DFT results

amorphous InGaZnO4, Ga atom (bonded to 5 O; 2.55 Å from the defect) at interstitial H (charge -1; as a hydroxyl; nearest metals Ga at 2.6 Å, Zn at 2.6 Å, Zn at 2.8 Å, In at 2.9 Å and In at 3.1 Å) by r2SCAN (remark: not checked against measurements; a learned potential made the glass; metals trap two of the electrons, and in HSE06 such forms are almost never as stable as charge +1; without the cell's charged background, about 0.2 eV higher per unit of positive charge; with the core hole its sign may differ) -> initial-state Ga 1s binding-energy shift (relative to its element's mean in the defect-free film) 0.14 eV, initial-state Ga 1s binding-energy shift (relative to the same atom without the defect) -0.17 eV